First-principles data

Task: estimate the PBE+D3(BJ) result for a two-dimensional (2D) nanosheet of ordered WS1.5Se0.5 [Pmn21] (1 layer) (remark: doubtful).
Answer: ionization potential 5.72 eV

Task: estimate the PBEsol+D3(BJ) result for ordered ZnTe0.75Se0.25 [P-43m].
Answer: V/N 26.5 A^3/atom

Task: estimate the PET-OMat-S (machine-learned potential) result for SrMg [Cmmm].
Answer: V/N 36.5 A^3/atom

Q: What does LDA give for the Sn_Ga defect (4-fold site) in inverse spinel MgGa2O4 [Imma] (1 in 16) (remark: doubtful: it includes the strain energy of another functional's geometry)?
A: The substitution energy E_sub is 2.44 eV.

Task: estimate the HSE06@PBE result for the Ge_Si defect (site 1 of 5) in SnSi5C6 [Cm] (1 in 10).
Answer: calculated width of the largest electronic gap close to EF 1.821 eV and calculated energy gap between occupied and unoccupied states 1.821 eV

Task: estimate the LDA result for a thin film exposing the (001) face of MoCo2B4 (about 12 Å thick, with Fe for the outermost Co).
Answer: mean density of states in a window of roughly ±0.2 eV centred on EF 0.423 states/eV per atom, near-EF spin polarization -20.14 % and highest spin moment of any atom 1.224 μ_B

Task: estimate the PBEsol result for C49-TiSi2(001) (7.2 Å film).
Answer: mean density of states in a window of roughly ±0.2 eV centred on EF 0.457 states/eV per atom

Q: What does MACE-MPA-0 (machine-learned potential) give for rock-salt HfN(110) (9.5 Å film)?
A: The specific surface energy is 2.38 J m⁻².

Task: estimate the MACE-MPA-0 (machine-learned potential) result for the Sb_Nb defect in Cu3NbSe4 [P-42m] (under -3% of biaxial strain in the (001) plane (on the ordered crystal's own axes), 1 in 4).
Answer: substitution energy E_sub 3.95 eV

Q: What does PBEsol+D3(BJ) give for half-Heusler LiCdAs(110) (8.9 Å film)?
A: The calculated Eg^dir is 0.481 eV.

Q: What does PBE give for D019 WCo3?
A: The a-axis length is 5.107 Å and the cell parameter along the c axis is 4.094 Å.
Experiment gives it a = 5.13 Å (hP8).

Task: estimate the r2SCAN result for a thin film exposing the (110) face of MgO (about 8 Å thick, with Cd for the outermost Mg).
Answer: electron affinity (EA) 4.06 eV